Calculated properties

Task: estimate the r2SCAN result for FrNa2P [Pmmn].
Answer: mean atomic volume 33 Å3/atom